Relaxed structures from a DFT study of these cases:
- tricarbonyl(trimethylenemethane)ruthenium adsorbed on a full inhibitor layer of butyltrihydroxysilane (bound by Si(nBu)(OH)3 → SiC4H11O3* + ½ H2; 5.1 per nm²) on bare Ru(0001)
- the reaction Ru(tmm)(CO)3 → C7H5O3Ru* + H* (by C-H scission; Ru(tmm)(CO)3 = tricarbonyl(trimethylenemethane)ruthenium) at a full inhibitor layer of butyltrihydroxysilane (bound by Si(nBu)(OH)3 → SiC4H11O3* + ½ H2; 5.1 per nm²) on bare Ru(0001)
- the reaction [C4H12O3Si]* + Ru(tmm)(CO)3 → [C4H12O3Si]Ru(tmm)(CO)2* + CO (Ru(tmm)(CO)3 = tricarbonyl(trimethylenemethane)ruthenium) at a full inhibitor layer of butyltrihydroxysilane (bound by Si(nBu)(OH)3 → SiC4H11O3* + ½ H2; 5.1 per nm²) on bare Ru(0001)
- the reaction Ru(tmm)(CO)3 → Ru(tmm)(CO)2* + CO* (Ru(tmm)(CO)3 = tricarbonyl(trimethylenemethane)ruthenium) at a full inhibitor layer of butyltrihydroxysilane (bound by Si(nBu)(OH)3 → SiC4H11O3* + ½ H2; 5.1 per nm²) on bare Ru(0001)
- tricarbonyl(trimethylenemethane)ruthenium adsorbed on a full inhibitor layer of butyltrihydroxysilane (bound by Si(nBu)(OH)3 → SiC4H11O3* + ½ H2; 5.1 per nm²), less one molecule per cell, on bare Ru(0001)
- the reaction Ru(tmm)(CO)3 → Ru(tmm)(CO)2* + CO* (Ru(tmm)(CO)3 = tricarbonyl(trimethylenemethane)ruthenium) at a full inhibitor layer of butyltrihydroxysilane (bound by Si(nBu)(OH)3 → SiC4H11O3* + ½ H2; 5.1 per nm²), less one molecule per cell, on bare Ru(0001)
- the reaction Ru(tmm)(CO)3 → C7H5O3Ru* + H* (by C-H scission; Ru(tmm)(CO)3 = tricarbonyl(trimethylenemethane)ruthenium) at a full inhibitor layer of butyltrihydroxysilane (bound by Si(nBu)(OH)3 → SiC4H11O3* + ½ H2; 5.1 per nm²), less one molecule per cell, on bare Ru(0001)
- the reaction [C4H10O3Si]* + Ru(tmm)(CO)3 → [C4H10O3Si]Ru(tmm)(CO)2* + CO (Ru(tmm)(CO)3 = tricarbonyl(trimethylenemethane)ruthenium) at a full inhibitor layer of butyltrihydroxysilane (bound by Si(nBu)(OH)3 → SiC4H11O3* + ½ H2; 5.1 per nm²), less one molecule per cell, on bare Ru(0001)

They can include metastable forms and reference structures, such as a clean host or a free molecule. Learned potentials proposed many of the starting structures, and made any amorphous part.

A slab (C28H77O21Ru100Si7), relaxed in r2SCAN+rVV10 with the first 50 atoms held:
233
Lattice="13.485 0 0 -6.7425 11.6784 0 0 0 30" pbc="T T F"
Ru 0 1.557 6
Ru 2.697 1.557 6
Ru 5.394 1.557 6
Ru 8.091 1.557 6
Ru 10.788 1.557 6
Ru -1.349 3.893 6
Ru 1.348 3.893 6
Ru 4.045 3.893 6
Ru 6.742 3.893 6
Ru 9.439 3.893 6
Ru -2.697 6.229 6
Ru 0 6.229 6
Ru 2.697 6.229 6
Ru 5.394 6.229 6
Ru 8.091 6.229 6
Ru -4.046 8.564 6
Ru -1.349 8.564 6
Ru 1.348 8.564 6
Ru 4.045 8.564 6
Ru 6.742 8.564 6
Ru -5.394 10.9 6
Ru -2.697 10.9 6
Ru 0 10.9 6
Ru 2.697 10.9 6
Ru 5.394 10.9 6
Ru 1.348 0.779 8.126
Ru 4.045 0.779 8.126
Ru 6.742 0.779 8.126
Ru 9.439 0.779 8.126
Ru 12.136 0.779 8.126
Ru 0 3.114 8.126
Ru 2.697 3.114 8.126
Ru 5.394 3.114 8.126
Ru 8.091 3.114 8.126
Ru 10.788 3.114 8.126
Ru -1.349 5.45 8.126
Ru 1.348 5.45 8.126
Ru 4.045 5.45 8.126
Ru 6.742 5.45 8.126
Ru 9.439 5.45 8.126
Ru -2.697 7.786 8.126
Ru 0 7.786 8.126
Ru 2.697 7.786 8.126
Ru 5.394 7.786 8.126
Ru 8.091 7.786 8.126
Ru -4.046 10.121 8.126
Ru -1.349 10.121 8.126
Ru 1.348 10.121 8.126
Ru 4.045 10.121 8.126
Ru 6.742 10.121 8.126
Ru 2.686 1.553 10.229
Ru 10.792 1.561 10.247
Ru 4.044 3.892 10.24
Ru -0.008 6.225 10.249
Ru 5.395 6.232 10.231
Ru 0.006 1.553 10.258
Ru 5.392 1.56 10.257
Ru 8.087 1.563 10.261
Ru -1.341 3.89 10.265
Ru 1.35 3.881 10.259
Ru 6.741 3.89 10.26
Ru 9.444 3.898 10.268
Ru -2.696 6.219 10.26
Ru 2.696 6.233 10.252
Ru 8.09 6.235 10.262
Ru -4.048 8.566 10.267
Ru -1.337 8.564 10.265
Ru 1.353 8.56 10.267
Ru 4.047 8.57 10.264
Ru 6.747 8.569 10.258
Ru -5.385 10.901 10.264
Ru -2.695 10.894 10.264
Ru 0.002 10.904 10.264
Ru 2.701 10.897 10.259
Ru 5.395 10.9 10.26
Ru 4.005 5.427 12.25
Ru 1.342 0.797 12.281
Ru 4.019 0.792 12.286
Ru 6.741 0.798 12.301
Ru 9.441 0.787 12.282
Ru 12.166 0.783 12.261
Ru 0.033 3.085 12.346
Ru 2.685 3.127 12.27
Ru 5.343 3.129 12.29
Ru 8.102 3.127 12.298
Ru 10.805 3.095 12.299
Ru -1.348 5.437 12.307
Ru 1.38 5.408 12.263
Ru 6.706 5.44 12.285
Ru 9.421 5.47 12.31
Ru 0.035 7.75 12.311
Ru -2.677 7.77 12.277
Ru 2.717 7.766 12.312
Ru 5.388 7.762 12.286
Ru 8.072 7.803 12.304
Ru -4.031 10.129 12.324
Ru -1.324 10.118 12.3
Ru 1.355 10.118 12.288
Ru 4.049 10.141 12.31
Ru 6.744 10.163 12.314
O 4.192 0.704 14.44
O 10.792 3.021 14.447
O 5.121 3.228 14.437
O -2.58 7.689 14.433
O 2.892 7.687 14.424
O 4.051 10.274 14.441
O 9.413 0.813 14.505
H 5.832 4.458 14.544
H 2.47 4.97 14.518
O 6.539 5.223 14.453
O -1.432 5.465 14.464
O 0.249 7.369 14.543
O 5.341 7.719 14.467
O 7.995 7.934 14.457
O -1.273 10.137 14.451
O 6.532 10.114 14.527
O 1.38 10.186 14.458
H -2.122 11.47 14.507
O 6.717 1.044 14.589
O -0.084 3.192 14.638
O 8.327 3.249 14.583
H 9.37 3.159 14.601
O 9.151 5.686 14.626
H -0.368 6.571 14.603
H 4.319 7.801 14.636
H -4.563 9.154 14.613
O -3.86 9.879 14.58
H 5.55 10.379 14.595
H 10.146 1.45 14.696
H 7.527 1.576 14.727
H 8.86 6.655 14.662
H -2.194 6.78 14.661
H 0.426 10.309 14.705
H 0.689 3.736 14.882
Si 5.289 1.772 15.073
Si -1.517 3.956 15.067
Si 6.625 8.54 15.064
Si -2.419 9.194 15.075
Si 2.735 10.918 15.071
Si 7.926 4.738 15.165
O 1.821 5.304 15.178
Si 1.718 6.971 15.235
H 2.859 1.597 16.511
C 4.986 1.683 16.899
C -1.697 4.015 16.917
H 5.523 4.314 16.859
C 6.758 8.572 16.916
C -2.285 9.115 16.923
H 0.45 10.857 16.938
C 2.63 10.92 16.924
H 3.419 3.184 16.978
C 7.653 4.732 17.008
H 5.892 5.996 17.031
C 1.627 7.436 17.03
H 1.258 8.467 17.084
H 7.553 9.298 17.135
H 5.12 0.633 17.186
C 3.541 2.115 17.196
H 10.172 2.593 17.159
H -2.309 4.894 17.161
H -4.111 7.977 17.175
H -1.227 9.024 17.2
H 7.138 7.606 17.265
H 2.89 9.912 17.258
H -2.61 10.095 17.298
H 3.41 11.574 17.331
H 7.86 0.718 17.415
H 11.766 1.891 17.358
H 7.969 3.761 17.413
H -0.716 4.209 17.364
C 6.187 5.005 17.389
H -0.281 6.498 17.419
H -2.655 7.035 17.366
H 4.679 8.276 17.42
H 5.18 9.952 17.406
H 5.699 2.252 17.504
H 8.308 5.473 17.483
H 2.636 7.444 17.459
C 1.267 11.313 17.513
C 11.168 2.785 17.58
C -3.101 8.01 17.596
C 5.503 8.947 17.696
H 1.103 5.493 17.795
C 0.726 6.52 17.857
H 0.974 1.761 18.2
C 3.1 1.834 18.628
H 1.548 3.346 18.707
H 3.763 4.687 18.695
H 3.204 0.761 18.828
C 1.662 2.272 18.879
C 5.914 4.906 18.885
H 4.296 6.345 18.952
H 1.253 9.813 19.039
C 1.127 10.899 18.975
C 11.053 2.96 19.09
C -3.197 8.18 19.108
H -1.043 10.856 19.065
H 6.113 3.882 19.224
C 4.485 5.305 19.233
C 5.706 8.897 19.206
H 3.774 2.34 19.329
H 10.536 3.906 19.293
C 0.613 6.924 19.322
H -3.619 9.169 19.326
H 9.295 1.742 19.388
H 6.623 5.543 19.427
H 8.41 7.147 19.399
H 0.185 7.931 19.385
H -1.427 3.069 19.512
H 6.051 7.894 19.484
H -2.188 8.181 19.535
H 6.518 9.582 19.48
H 6.406 0.71 19.573
H 10.815 0.868 19.592
H 9.826 6.107 19.552
C -0.201 11.303 19.599
H 1.951 11.324 19.553
H -1.235 5.86 19.705
H 3.629 8.562 19.735
C 10.315 1.823 19.773
H 1.619 6.993 19.752
C -4.048 7.106 19.769
H 4.106 10.254 19.751
H 1.345 2.062 19.903
C 4.446 9.243 19.986
H 0.213 4.954 20.13
C -0.233 5.951 20.131
H 4.283 5.207 20.301
H -0.264 10.985 20.641
H 10.252 1.967 20.853
H -4.08 7.221 20.854
H 4.608 9.186 21.064
H -0.339 6.269 21.17

A slab (C35H83O24Ru101Si7), relaxed in r2SCAN+rVV10 with the first 50 atoms held:
250
Lattice="13.485 0 0 -6.7425 11.6784 0 0 0 32.5" pbc="T T F"
Ru 0 1.557 6
Ru 2.697 1.557 6
Ru 5.394 1.557 6
Ru 8.091 1.557 6
Ru 10.788 1.557 6
Ru -1.349 3.893 6
Ru 1.348 3.893 6
Ru 4.045 3.893 6
Ru 6.742 3.893 6
Ru 9.439 3.893 6
Ru -2.697 6.229 6
Ru 0 6.229 6
Ru 2.697 6.229 6
Ru 5.394 6.229 6
Ru 8.091 6.229 6
Ru -4.046 8.564 6
Ru -1.349 8.564 6
Ru 1.348 8.564 6
Ru 4.045 8.564 6
Ru 6.742 8.564 6
Ru -5.394 10.9 6
Ru -2.697 10.9 6
Ru 0 10.9 6
Ru 2.697 10.9 6
Ru 5.394 10.9 6
Ru 1.348 0.779 8.126
Ru 4.045 0.779 8.126
Ru 6.742 0.779 8.126
Ru 9.439 0.779 8.126
Ru 12.136 0.779 8.126
Ru 0 3.114 8.126
Ru 2.697 3.114 8.126
Ru 5.394 3.114 8.126
Ru 8.091 3.114 8.126
Ru 10.788 3.114 8.126
Ru -1.349 5.45 8.126
Ru 1.348 5.45 8.126
Ru 4.045 5.45 8.126
Ru 6.742 5.45 8.126
Ru 9.439 5.45 8.126
Ru -2.697 7.786 8.126
Ru 0 7.786 8.126
Ru 2.697 7.786 8.126
Ru 5.394 7.786 8.126
Ru 8.091 7.786 8.126
Ru -4.046 10.121 8.126
Ru -1.349 10.121 8.126
Ru 1.348 10.121 8.126
Ru 4.045 10.121 8.126
Ru 6.742 10.121 8.126
Ru 0.017 1.571 10.214
Ru 1.342 3.884 10.242
Ru 4.048 3.896 10.227
Ru 2.692 6.231 10.247
Ru 5.39 6.232 10.225
Ru 5.39 10.894 10.248
Ru 2.703 1.539 10.252
Ru 5.387 1.555 10.256
Ru 8.093 1.565 10.26
Ru 10.781 1.573 10.254
Ru -1.348 3.897 10.269
Ru 6.743 3.885 10.256
Ru 9.442 3.901 10.277
Ru -2.692 6.217 10.271
Ru -0.008 6.223 10.272
Ru 8.092 6.234 10.26
Ru -4.045 8.564 10.264
Ru -1.337 8.559 10.27
Ru 1.349 8.556 10.267
Ru 4.043 8.568 10.258
Ru 6.744 8.562 10.251
Ru -5.385 10.898 10.254
Ru -2.691 10.894 10.269
Ru 0.001 10.896 10.252
Ru 2.701 10.9 10.256
Ru 4.012 5.422 12.237
Ru 1.293 0.758 12.348
Ru 6.753 0.79 12.269
Ru 9.448 0.796 12.285
Ru 12.147 0.791 12.251
Ru 0.026 3.097 12.339
Ru 5.35 3.122 12.284
Ru 8.104 3.126 12.307
Ru 10.793 3.122 12.34
Ru 2.708 3.174 12.273
Ru -1.343 5.427 12.347
Ru 1.357 5.381 12.297
Ru 6.696 5.439 12.266
Ru 9.417 5.472 12.314
Ru -2.679 7.774 12.284
Ru 0.027 7.757 12.324
Ru 2.718 7.765 12.294
Ru 5.382 7.758 12.285
Ru 8.07 7.802 12.294
Ru -4.034 10.125 12.311
Ru -1.323 10.113 12.302
Ru 1.357 10.115 12.279
Ru 4.042 10.136 12.302
Ru 6.735 10.125 12.284
Ru 4.089 0.759 12.352
H 2.666 1.576 13.166
C -0.03 1.631 13.81
H 12.334 1.261 13.989
O 6.861 0.982 14.438
O 5.198 3.184 14.434
O 6.468 5.235 14.396
O 2.897 7.673 14.387
O 7.997 7.943 14.442
O 6.502 10.076 14.448
O 1.387 10.176 14.444
O 4.042 10.243 14.441
O 9.43 0.81 14.541
H 5.807 4.399 14.502
H 2.485 4.873 14.527
O -1.49 5.535 14.546
O -2.627 7.721 14.454
O 5.349 7.7 14.499
O -3.893 9.929 14.525
O -1.263 10.097 14.465
H 5.514 10.336 14.534
O 4.403 0.681 14.624
H 7.754 1.332 14.634
O 10.793 3.096 14.563
O 9.11 5.707 14.588
H 8.862 6.687 14.633
O 0.224 7.447 14.642
H 4.335 7.802 14.649
H -4.591 9.199 14.57
H -1.9 11.435 14.62
H 10.133 1.478 14.749
H 9.314 3.222 14.692
O 8.28 3.304 14.678
H -0.418 6.671 14.701
H -2.223 6.801 14.672
H 0.433 10.25 14.711
O 1.636 5.301 14.761
C 0.592 1.259 15.013
H 2.348 2.542 14.968
Si 5.547 1.768 15.094
Si 6.633 8.541 15.061
Si -2.475 9.229 15.08
Si 2.736 10.891 15.08
Si 7.846 4.822 15.157
Si 1.718 6.944 15.161
H 0.411 4.104 15.337
Si -1.826 4.191 15.403
C 1.851 1.755 15.54
H 2.554 0.975 15.813
O -0.285 3.68 15.885
H 12.262 0.561 15.997
C -0.142 0.645 16.123
H -6.459 11.395 16.491
C 5.892 1.928 16.916
H 5.759 6.341 16.926
C 6.88 8.705 16.9
C -2.491 9.277 16.934
C 2.615 10.85 16.934
C 7.527 5.061 16.978
H 10.124 5.255 17.022
C 1.95 7.072 16.996
H 7.725 9.407 16.975
H 6.906 1.548 17.094
H 9.404 2.855 17.098
H 5.964 3 17.102
C 10.868 4.46 17.07
H -3.921 7.655 17.143
H 0.828 9.632 17.07
H 5.39 4.681 17.233
H 2.827 6.455 17.225
H -3.101 10.154 17.189
H 9.739 0.114 17.35
Ru 0.703 2.301 17.29
H 8.23 5.827 17.325
H 7.262 7.77 17.314
H 2.243 8.094 17.251
H -1.486 9.506 17.298
H 3.312 10.082 17.279
H 5.347 10.155 17.317
H 0.518 11.33 17.297
H 7.828 4.155 17.509
C 6.122 5.459 17.46
H 0.385 5.66 17.51
C 1.236 10.539 17.533
H -2.299 7.247 17.644
H 3.916 1.691 17.723
H 10.969 2.376 17.677
C 10.251 3.207 17.702
C 2.074 3.586 17.684
H -1.833 4.842 17.736
H -0.067 7.336 17.709
C -3.042 8.052 17.668
H 4.886 8.512 17.706
C 5.723 9.222 17.748
O 3.068 4.146 17.796
H 4.892 0.255 17.876
C 4.927 1.347 17.947
C 0.763 6.632 17.855
C 1.541 0.937 18.182
O 2.023 0.025 18.687
C -0.422 2.485 18.871
C 6.163 5.727 18.964
C 1.316 10.34 19.043
C 9.794 3.429 19.139
H 6.856 6.556 19.134
H 4.293 6.829 19.079
C -3.423 8.357 19.114
H -4.243 9.083 19.115
H 8.401 1.782 19.151
H 9.048 4.228 19.163
C 6.106 9.481 19.202
H 2.065 9.567 19.246
H 6.936 10.193 19.222
C 1.09 6.532 19.341
H -0.366 9.003 19.27
C 5.306 1.768 19.365
H 5.443 2.856 19.376
H 8.821 6.61 19.426
H 6.619 4.863 19.464
H 1.878 5.786 19.483
H -0.776 10.699 19.5
H 1.702 11.252 19.507
H 6.285 1.341 19.609
C 4.833 6.052 19.625
H 6.49 8.559 19.649
H -2.583 8.856 19.609
H 4.538 10.927 19.592
H 10.634 3.795 19.735
H 4.186 5.177 19.674
H 1.516 7.482 19.683
C -0.005 9.947 19.681
H 9.985 1.383 19.82
C 9.224 2.166 19.76
O -0.843 2.442 19.937
H -0.566 5.232 19.861
C -3.824 7.119 19.901
H -3.006 6.399 19.955
C 4.95 10.015 20.034
H -0.889 6.946 20.117
H 4.14 9.284 20.094
C -0.12 6.174 20.19
H 3.339 1.878 20.272
H 4.103 0.3 20.428
C 4.296 1.375 20.432
H 4.984 6.412 20.646
H 8.841 2.337 20.768
H 0.091 9.82 20.762
H -4.124 7.368 20.921
H 5.262 10.251 21.053
H 0.142 6.065 21.244
H 4.649 1.65 21.428

A slab (C35H83O24Ru101Si7), relaxed in r2SCAN+rVV10 with the first 50 atoms held:
250
Lattice="13.485 0 0 -6.7425 11.6784 0 0 0 32.5" pbc="T T F"
Ru 0 1.557 6
Ru 2.697 1.557 6
Ru 5.394 1.557 6
Ru 8.091 1.557 6
Ru 10.788 1.557 6
Ru -1.349 3.893 6
Ru 1.348 3.893 6
Ru 4.045 3.893 6
Ru 6.742 3.893 6
Ru 9.439 3.893 6
Ru -2.697 6.229 6
Ru 0 6.229 6
Ru 2.697 6.229 6
Ru 5.394 6.229 6
Ru 8.091 6.229 6
Ru -4.046 8.564 6
Ru -1.349 8.564 6
Ru 1.348 8.564 6
Ru 4.045 8.564 6
Ru 6.742 8.564 6
Ru -5.394 10.9 6
Ru -2.697 10.9 6
Ru 0 10.9 6
Ru 2.697 10.9 6
Ru 5.394 10.9 6
Ru 1.348 0.779 8.126
Ru 4.045 0.779 8.126
Ru 6.742 0.779 8.126
Ru 9.439 0.779 8.126
Ru 12.136 0.779 8.126
Ru 0 3.114 8.126
Ru 2.697 3.114 8.126
Ru 5.394 3.114 8.126
Ru 8.091 3.114 8.126
Ru 10.788 3.114 8.126
Ru -1.349 5.45 8.126
Ru 1.348 5.45 8.126
Ru 4.045 5.45 8.126
Ru 6.742 5.45 8.126
Ru 9.439 5.45 8.126
Ru -2.697 7.786 8.126
Ru 0 7.786 8.126
Ru 2.697 7.786 8.126
Ru 5.394 7.786 8.126
Ru 8.091 7.786 8.126
Ru -4.046 10.121 8.126
Ru -1.349 10.121 8.126
Ru 1.348 10.121 8.126
Ru 4.045 10.121 8.126
Ru 6.742 10.121 8.126
Ru 2.7 1.539 10.249
Ru 0.018 1.569 10.21
Ru 1.342 3.886 10.237
Ru 4.051 3.895 10.23
Ru 2.692 6.234 10.244
Ru 5.39 6.233 10.227
Ru 5.392 10.896 10.246
Ru 5.391 1.553 10.259
Ru 8.09 1.565 10.266
Ru 10.781 1.574 10.255
Ru -1.348 3.893 10.27
Ru 6.744 3.886 10.256
Ru 9.442 3.901 10.278
Ru -2.695 6.217 10.269
Ru -0.012 6.229 10.252
Ru 8.091 6.235 10.261
Ru -4.046 8.564 10.268
Ru -1.338 8.56 10.267
Ru 1.351 8.558 10.271
Ru 4.042 8.566 10.259
Ru 6.743 8.561 10.252
Ru -5.382 10.897 10.257
Ru -2.693 10.893 10.268
Ru 0.004 10.9 10.26
Ru 2.699 10.902 10.256
Ru 3.996 5.428 12.245
Ru 1.295 0.761 12.346
Ru 4.085 0.754 12.344
Ru 6.752 0.793 12.293
Ru 9.446 0.799 12.287
Ru 12.151 0.795 12.251
Ru 5.355 3.121 12.275
Ru 8.103 3.128 12.31
Ru 10.795 3.123 12.341
Ru 2.698 3.191 12.28
Ru -1.335 5.422 12.343
Ru 1.348 5.377 12.257
Ru 6.697 5.441 12.269
Ru 9.414 5.473 12.315
Ru 0.032 7.747 12.318
Ru -2.678 7.772 12.285
Ru 2.713 7.759 12.31
Ru 5.378 7.758 12.286
Ru 8.068 7.803 12.298
Ru -4.034 10.124 12.323
Ru -1.322 10.111 12.297
Ru 1.361 10.118 12.291
Ru 4.044 10.139 12.291
Ru 6.736 10.127 12.283
Ru 0.034 3.118 12.35
H 2.666 1.588 13.155
C -0.017 1.646 13.802
H 12.351 1.264 13.986
O 5.182 3.183 14.383
O 6.468 5.232 14.407
O 2.887 7.659 14.422
O 7.988 7.939 14.444
O -1.251 10.102 14.438
O 6.501 10.071 14.435
O 4.056 10.255 14.4
O 9.451 0.837 14.518
O 6.831 1.007 14.547
H 5.802 4.411 14.499
H 2.257 4.925 14.45
O -1.476 5.516 14.539
O -2.609 7.705 14.454
O 5.331 7.7 14.485
O 1.412 10.195 14.479
H 5.51 10.335 14.516
O 4.371 0.653 14.568
O 10.813 3.086 14.568
O 9.109 5.71 14.575
H -0.393 6.621 14.639
H 8.858 6.69 14.626
O 0.243 7.4 14.55
H 4.304 7.77 14.646
H -4.567 9.178 14.615
O -3.868 9.906 14.59
H -1.908 11.414 14.576
H 7.682 1.457 14.71
H 10.152 1.51 14.727
H 9.321 3.226 14.705
O 8.289 3.308 14.691
H -2.201 6.786 14.667
H 0.462 10.31 14.731
C 0.619 1.277 15.002
H 2.342 2.608 14.996
Si 5.454 1.773 15.096
Si 6.615 8.536 15.054
Si -2.429 9.207 15.087
Si 2.776 10.931 15.064
Si 7.851 4.83 15.166
O 1.768 5.307 15.221
Si 1.703 6.977 15.248
Si -1.797 4.176 15.408
C 1.865 1.792 15.543
H 0.46 4.222 15.515
H 2.579 1.017 15.801
O -0.264 3.671 15.906
H 12.297 0.532 15.96
C -0.11 0.631 16.096
H -6.415 11.382 16.447
C 5.478 2.106 16.92
C 6.87 8.701 16.889
C -2.22 9.232 16.926
H 7.715 9.405 16.937
C 2.832 10.889 16.909
H 4.826 2.983 16.988
C 7.577 5.082 16.991
H 10.136 5.271 16.979
C 1.66 7.405 17.048
C 10.883 4.482 17.061
H 5.814 6.363 17.092
H -1.146 9.113 17.125
H 3.247 9.905 17.149
H 6.484 2.485 17.154
H 9.402 2.893 17.182
H 1.534 8.486 17.155
H -2.457 10.259 17.233
Ru 0.704 2.274 17.304
H 5.454 4.68 17.277
H 8.274 5.869 17.307
H 7.272 7.764 17.28
H 0.716 10.526 17.261
H 3.589 11.606 17.254
H 7.924 4.19 17.516
C 6.188 5.439 17.54
H -2.723 7.225 17.549
H 2.648 7.165 17.466
H -4.082 8.325 17.546
H 5.438 10.2 17.471
H 0.576 5.609 17.602
H -0.413 7.042 17.557
H 7.986 0.456 17.702
H -1.817 4.89 17.711
C 1.547 11.081 17.716
H 4.017 0.801 17.8
H 10.968 2.421 17.75
C 10.264 3.262 17.753
C 1.985 3.621 17.82
C -3.017 8.254 17.785
H 4.889 8.563 17.754
C 5.77 9.215 17.811
C 0.578 6.675 17.851
H 5.654 0.247 18.042
C 5.03 1.144 18.016
O 2.873 4.298 18.071
C 1.515 0.883 18.173
O -4.792 11.616 18.66
C -0.456 2.371 18.865
C 6.279 5.58 19.06
H 2.071 9.553 19.111
C 1.754 10.601 19.15
C 9.847 3.571 19.188
H 9.151 4.416 19.182
H 8.346 2.02 19.342
H 4.594 2.821 19.285
H 7.087 6.286 19.285
H 4.568 6.905 19.271
C -2.829 8.5 19.278
C 6.237 9.322 19.26
H 7.177 9.88 19.286
C 5.069 1.839 19.38
C 0.748 6.825 19.36
H 6.608 4.621 19.479
H -1.771 8.363 19.53
H -3.062 9.549 19.496
H 6.116 2.048 19.626
H 1.785 6.585 19.622
H 0.599 7.874 19.639
H 6.469 8.321 19.634
H -0.332 10.238 19.615
H 2.596 11.147 19.582
H 10.723 3.915 19.745
H 4.244 5.243 19.743
C 5 6.026 19.756
H 4.988 10.997 19.832
O -0.909 2.264 19.913
C 9.215 2.386 19.897
H -1.239 6.119 19.875
H -3.516 6.538 19.904
H 9.924 1.56 19.982
H 0.01 4.88 19.954
H 8.732 7.793 19.966
C 0.539 10.738 20.048
C -3.693 7.591 20.139
H 7.021 0.108 20.197
C -0.199 5.934 20.151
H 4.284 9.422 20.2
C 5.22 9.985 20.176
H 3.326 1.056 20.415
C 4.411 1.072 20.521
H 4.749 0.035 20.56
H 5.194 6.287 20.799
H 8.882 2.645 20.904
H 0.719 10.299 21.032
H -0.106 6.095 21.227
H -3.497 7.733 21.203
H 5.592 10.06 21.199
H 4.641 1.533 21.483
